At the DFT-r2SCAN level, the (100) surface plane of ordered Cu2Te0.5Se2.5 in Pmmn shows a surface energy γ of 0.25 J/m^2.

At the DFT-r2SCAN level, yttrium indium nitride (YInN2) in P3m1 shows a ρ_calc of 6.27 g cm⁻³, an energy above the convex hull of competing phases of 103 meV atom⁻¹ and a cohesive energy per atom of 4.95 eV per atom.

According to DFT-r2SCAN, Mn3SiB in Pm-3m has a largest atom-resolved magnetic moment of 3.00 μ_B, a saturation magnetisation μ_0M_s of 1.75 T, a Fermi-level spin polarization magnitude of 13 % and an energy of the lowest non-ferromagnetic order relative to the ferromagnetic state of 52 meV per magnetic atom.

At the DFT-r2SCAN level, silver copper oxide (Ag3Cu4O8) in P-1 shows a ρ_calc of 6.38 g cm⁻³, an energy above the convex hull of competing phases of 47 meV atom⁻¹, a cohesive energy per atom of 3.59 eV per atom and a DOS at the Fermi level of 0.41 per eV per atom.

According to DFT-HSE06, lithium manganese nitride (LiMnN) in P4/nmm has a computed direct gap Eg^dir of 1.95 eV.

According to DFT-r2SCAN, Ga3C in P-3m1 has a mean atomic volume of 16.3 A^3/atom.

According to r2SCAN+U, the (130) surface plane of lithium nickel oxide (Li2NiO2) in Cmc21 has a VBM depth below vacuum of 4.02 eV.

At the r2SCAN+U level, GaO in Pnnm (no spin) shows a ρ_calc of 4.81 g cm⁻³.

At the DFT-r2SCAN level, BeAlAsTe in R3m shows a K0 of 67 GPa.

At the DFT-r2SCAN level, MgIrO4 in Pnc2 shows a largest atom-resolved magnetic moment of 0.76 μ_B, a saturation magnetisation μ_0M_s of 0.00 T and an energy of the lowest non-ferromagnetic order relative to the ferromagnetic state of -92 meV per magnetic atom.

According to DFT-r2SCAN, francium dysprosium aluminum oxide (FrDy2AlO5) in P212121 has a ρ_calc of 8.18 g cm⁻³ and an energy above the convex hull of competing phases of 202 meV atom⁻¹.

According to r2SCAN+rVV10, ScGeO2(BO3) in P21/c has a total magnetic moment per atom of 0.00 μ_B/atom.